Computed values

We ran LAK on r2SCAN geometries on an O atom (bonded to 3 In and 1 Ga at 1.96 to 2.19 Å) in amorphous In-Ga-Zn-O (In:Ga:Zn = 2:1:1) (pristine, quenched model 2) (remark: such values missed their lab check; a learned potential made the glass; the sign means little, as η is near 1) and found that its quadrupole coupling C_Q of ¹⁷O is 2.26 MHz. When an O atom (bonded to 1 In and 2 Ga; 2.94 Å from the defect) at an O vacancy (charge +2; the missing O was bonded to 2 In and 2 Ga; nearest metals In at 2.1 Å, Ga at 2.4 Å, Ga at 2.5 Å, In at 2.5 Å and Ga at 3.6 Å) in amorphous In-Ga-O with In:Ga = 1:2 is calculated with HSE06 on r2SCAN geometries (remark: such values missed their lab check; a learned potential made the glass), the quadrupole coupling C_Q of ¹⁷O is 5.63 MHz. When an O atom (bonded to 1 In and 2 Zn; 3.06 Å from the defect) at an O vacancy holding two H (charge 0; as two H on metals; the missing O was bonded to 2 In and 1 Zn; nearest metals In at 2.1 Å, In at 2.5 Å, Zn at 2.5 Å, Zn at 2.6 Å and Zn at 3.7 Å) in low-density a-InGaZnO<sub>4</sub> (ρ = 4.75 g/cm³) is calculated with HSE06 on r2SCAN geometries (remark: such values missed their lab check; a learned potential made the glass), the quadrupole coupling C_Q of ¹⁷O is 5.59 MHz. We ran r2SCAN on an O atom (bonded to 1 Ga and 2 Zn at 1.81 to 1.99 Å) in amorphous Ga-Zn-O with Ga:Zn = 1:5 (pristine, quenched model 2) (remark: such values missed their lab check; a learned potential made the glass) and found that its quadrupole coupling C_Q of ¹⁷O is 3.46 MHz and its field-gradient asymmetry η is 0.87. When an O atom (bonded to 2 In and 2 Zn; 3.41 Å from the defect) at interstitial H (charge -1; as a hydroxyl; nearest metals Zn at 2.5 Å, Ga at 2.9 Å, In at 2.9 Å, Ga at 2.9 Å and In at 3.0 Å) in amorphous In-Ga-Zn-O (In:Ga:Zn = 3:1:2) is calculated with LAK on r2SCAN geometries (remark: such values missed their lab check; a learned potential made the glass; it may ionize in a larger cell; metals trap two of the electrons, and in HSE06 such forms are almost never as stable as charge +1; the sign means little, as η is near 1), the quadrupole coupling C_Q of ¹⁷O is -1.30 MHz. When an O atom (bonded to 2 Ga and 1 Zn; 2.80 Å from the defect) at interstitial H (charge -1; as H on metal; nearest metals Zn at 1.6 Å, In at 1.9 Å, In at 3.0 Å, Zn at 3.3 Å and Zn at 3.3 Å) in amorphous In-Ga-Zn-O (In:Ga:Zn = 2:2:1) is calculated with HSE06 on r2SCAN geometries (remark: such values missed their lab check; a learned potential made the glass; usually not the lowest form at this charge; includes a lasting rearrangement of the glass), the quadrupole coupling C_Q of ¹⁷O is -5.07 MHz. We ran HSE06 on r2SCAN geometries on an O atom (bonded to 4 In; 2.92 Å from the defect) (the lower in coupling of 2 such) at an O vacancy holding two H (charge +2; as one H on metal and a hydroxyl; the missing O was bonded to 3 In; nearest metals In at 1.8 Å, In at 2.2 Å, In at 2.3 Å, In at 3.7 Å and In at 3.7 Å) in amorphous In-Ga-O with In:Ga = 3:1 (remark: such values missed their lab check; a learned potential made the glass) and found that its quadrupole coupling C_Q of ¹⁷O is 3.59 MHz. We ran LAK on r2SCAN geometries on an O atom (bonded to 1 In and 3 Zn; 2.67 Å from the defect) at interstitial H (charge +1; as a hydroxyl; nearest metals Zn at 2.5 Å, In at 2.5 Å, Ga at 2.6 Å, Zn at 2.7 Å and Zn at 3.0 Å) in amorphous In-Ga-Zn-O (In:Ga:Zn = 5:1:6) (remark: such values missed their lab check; a learned potential made the glass; includes a lasting rearrangement of the glass; the sign means little, as η is near 1) and found that its quadrupole coupling C_Q of ¹⁷O is -2.11 MHz. When an O atom (bonded to 1 In, 2 Ga and 1 Zn; 2.90 Å from the defect) at an O vacancy (charge 0; the missing O was bonded to 2 In and 1 Zn; nearest metals Zn at 1.7 Å, In at 1.9 Å, In at 2.1 Å, In at 3.3 Å and Zn at 3.5 Å) in amorphous In-Ga-Zn oxide (In:Ga:Zn = 2:1:3) is calculated with HSE06 on r2SCAN geometries (remark: such values missed their lab check; a learned potential made the glass; it may ionize in a larger cell), the quadrupole coupling C_Q of ¹⁷O is 3.94 MHz. When an O atom (bonded to 2 In and 2 Zn; 3.98 Å from the defect) at an O vacancy (charge +2; the missing O was bonded to 2 In, 1 Ga and 1 Zn; nearest metals Zn at 2.0 Å, In at 2.2 Å, Ga at 2.3 Å, In at 2.6 Å and Zn at 3.1 Å) in amorphous In-Ga-Zn-O (In:Ga:Zn = 4:2:3) is calculated with HSE06 on r2SCAN geometries (remark: such values missed their lab check; a learned potential made the glass), the quadrupole coupling C_Q of ¹⁷O is -2.81 MHz. We ran r2SCAN on an O atom (bonded to 2 In and 1 Ga; 3.25 Å from the defect) at an O vacancy holding one H (charge +1; as H on metal; the missing O was bonded to 1 In, 1 Ga and 2 Zn; nearest metals In at 2.0 Å, Zn at 2.3 Å, Zn at 2.4 Å, Ga at 2.7 Å and Zn at 3.5 Å) in amorphous In-Ga-Zn-O (In:Ga:Zn = 1:1:2) (remark: such values missed their lab check; a learned potential made the glass; includes a lasting rearrangement of the glass) and found that its quadrupole coupling C_Q of ¹⁷O is -3.93 MHz and its field-gradient asymmetry η is 0.80. When an O atom (bonded to 2 Ga and 1 Zn at 1.85 to 2.01 Å) in amorphous In-Ga-Zn oxide (In:Ga:Zn = 1:1:4) (defect-free, quenched sample 1) is calculated with HSE06 on r2SCAN geometries (remark: such values missed their lab check; a learned potential made the glass), the quadrupole coupling C_Q of ¹⁷O is 4.37 MHz. We ran r2SCAN on an O atom (bonded to 1 In, 1 Ga and 1 Zn; to 2 In, 1 Ga and 1 Zn without the defect; 3.15 Å from the defect) at an O vacancy holding one H (charge -1; as H on metal; the missing O was bonded to 3 In and 1 Zn; nearest metals In at 1.7 Å, Zn at 2.1 Å, In at 2.5 Å, In at 2.6 Å and In at 3.4 Å) in amorphous In-Ga-Zn-O (In:Ga:Zn = 5:1:3) (remark: such values missed their lab check; a learned potential made the glass; it may ionize in a larger cell; metals trap two of the electrons, and in HSE06 such forms are almost never as stable as charge +1) and found that its quadrupole coupling C_Q of ¹⁷O is 5.90 MHz and its field-gradient asymmetry η is 0.35. We ran HSE06 on r2SCAN geometries on an O atom (bonded to 1 Ga and 2 Zn; 3.95 Å from the defect) at an O vacancy (charge +2; the missing O was bonded to 4 Zn; nearest metals Zn at 2.2 Å, Zn at 2.3 Å, Zn at 2.5 Å, Zn at 2.6 Å and Zn at 2.7 Å) in amorphous In-Ga-Zn oxide (In:Ga:Zn = 1:3:6) (remark: such values missed their lab check; a learned potential made the glass) and found that its quadrupole coupling C_Q of ¹⁷O is 5.26 MHz. We ran LAK on r2SCAN geometries on an O atom (bonded to 3 In and 1 Zn; 3.31 Å from the defect) at interstitial H (charge -1; as a hydroxyl; nearest metals Zn at 2.2 Å, In at 2.6 Å, Zn at 2.9 Å, In at 3.1 Å and In at 3.1 Å) in amorphous In-Zn-O with In:Zn = 2:1 (remark: such values missed their lab check; a learned potential made the glass; the structure isn't a minimum in HSE06; it may ionize in a larger cell; metals trap two of the electrons, and in HSE06 such forms are almost never as stable as charge +1; includes a lasting rearrangement of the glass) and found that its quadrupole coupling C_Q of ¹⁷O is 2.79 MHz. When an O atom (bonded to 2 Ga and 1 Zn; 3.90 Å from the defect) at interstitial H (charge -1; as a hydroxyl; nearest metals Zn at 2.4 Å, Zn at 2.5 Å, Zn at 2.6 Å, Zn at 2.8 Å and Ga at 2.8 Å) in amorphous Ga-Zn-O with Ga:Zn = 2:1 is calculated with LAK on r2SCAN geometries (remark: such values missed their lab check; a learned potential made the glass; metals trap two of the electrons, and in HSE06 such forms are almost never as stable as charge +1; includes a lasting rearrangement of the glass), the quadrupole coupling C_Q of ¹⁷O is 4.55 MHz. We ran HSE06 on r2SCAN geometries on an O atom (bonded to 1 In, 1 Ga and 1 Zn at 1.82 to 2.05 Å) in amorphous In-Ga-Zn oxide (In:Ga:Zn = 1:3:2) (defect-free, quenched sample 3) (remark: such values missed their lab check; a learned potential made the glass) and found that its quadrupole coupling C_Q of ¹⁷O is 4.81 MHz. We ran LAK on r2SCAN geometries on an O atom (bonded to 2 Ga and 2 Zn; 2.86 Å from the defect) at an O vacancy holding two H (charge +2; as one H on metal and a hydroxyl; the missing O was bonded to 1 In, 2 Ga and 1 Zn; nearest metals Ga at 1.7 Å, Ga at 2.2 Å, In at 2.4 Å, Zn at 2.5 Å and Zn at 3.6 Å) in amorphous In-Ga-Zn oxide (In:Ga:Zn = 1:2:1) (remark: such values missed their lab check; a learned potential made the glass) and found that its quadrupole coupling C_Q of ¹⁷O is 3.38 MHz. When an O atom (bonded to 2 Ga; to 3 Ga without the defect; 3.50 Å from the defect) at interstitial H (charge +1; as a hydroxyl; nearest metals Ga at 2.3 Å, Ga at 2.4 Å, Ga at 2.5 Å, Ga at 2.8 Å and Ga at 3.4 Å) in amorphous In-Ga-O with In:Ga = 1:5 is calculated with HSE06 on r2SCAN geometries (remark: such values missed their lab check; a learned potential made the glass; includes a lasting rearrangement of the glass; the sign means little, as η is near 1), the quadrupole coupling C_Q of ¹⁷O is 4.79 MHz. When an O atom (bonded to 4 In; 2.89 Å from the defect) at an O vacancy holding two H (charge +2; as one H on metal and a hydroxyl; the missing O was bonded to 3 In and 1 Ga; nearest metals Ga at 1.7 Å, In at 2.3 Å, In at 2.6 Å, In at 2.9 Å and In at 3.3 Å) in amorphous In-Ga-Zn-O (In:Ga:Zn = 3:1:1) is calculated with r2SCAN (remark: such values missed their lab check; a learned potential made the glass), the quadrupole coupling C_Q of ¹⁷O is 1.99 MHz and the field-gradient asymmetry η is 0.82. We ran LAK on r2SCAN geometries on an O atom (bonded to 3 In and 1 Zn; 3.27 Å from the defect) at an O vacancy holding one H (charge +1; as H on metal; the missing O was bonded to 3 In; nearest metals In at 2.1 Å, In at 2.3 Å, In at 2.4 Å, In at 2.9 Å and Zn at 3.2 Å) in amorphous In-Ga-Zn-O (In:Ga:Zn = 10:1:1) (remark: such values missed their lab check; a learned potential made the glass) and found that its quadrupole coupling C_Q of ¹⁷O is -2.80 MHz. We ran r2SCAN on an O atom (bonded to 1 In and 2 Ga; to 2 In and 2 Ga without the defect; 3.77 Å from the defect) at interstitial H (charge +1; as a hydroxyl; nearest metals In at 2.4 Å, In at 2.6 Å, In at 2.7 Å, In at 2.7 Å and Ga at 2.9 Å) in amorphous In-Ga oxide (In:Ga = 2:1) (remark: such values missed their lab check; a learned potential made the glass) and found that its quadrupole coupling C_Q of ¹⁷O is 4.44 MHz and its field-gradient asymmetry η is 0.53.